Calculated properties

* interstitially dissolved carbon at the asymmetric 22° boundary between (10 -9 -1 7) and (5 -11 6 7) facing planes in hcp ruthenium, number 1 of 101 candidate sites, most stable first, ranked by a machine-learned force field, solute areal density 0.84 nm⁻²: RPBE (remark: not checked against measurements; the solute changed the boundary's structure; may depend on the cell's size) segregation energy from its most stable site in bulk Ru (negative if bound) -1.62 eV